Simulation summary

Task: estimate the PBEsol result for GaAlB2As4 [Amm2].
Answer: directionally averaged hole effective mass (harmonic mean) 0.187 m₀, Hill shear modulus 64.13 GPa, Young's modulus (Voigt–Reuss–Hill average) 157.3 GPa, ν (Hill average) 0.227 and estimated Vickers hardness (empirical correlation) 9.683 GPa

Task: estimate the PBEsol result for Pb2CaSbBr2Cl [P4/mmm].
Answer: near-Fermi-level density of states (DOS, window half-width ≈ 0.2 eV) 0.131 states/eV per atom, Hill shear modulus 14.00 GPa, Young's modulus (Voigt–Reuss–Hill average) 37.11 GPa, single-crystal elastic constant C11 84.92 GPa, single-crystal elastic constant C12 14.43 GPa and single-crystal elastic constant C13 10.96 GPa

Task: estimate the AM05 result for WTi3N4 [P3m1].
Answer: near-Fermi-level density of states (DOS, window half-width ≈ 0.2 eV) 0.656 states/eV per atom

Task: estimate the Stillinger-Weber (force field) result for Cd3Se2Te [I-4m2].
Answer: V/N 30 Å³ per atom